[optB88-vdW//rev-vdW-DF2] H2 on Rh(211) with 5.6 preadsorbed Cl atoms per nm², surface cell area 1.07 nm² (remark: the same calculation in rev-vdW-DF2 missed its lab check on clean surfaces): adsorption energy (negative if bound) = -0.22 eV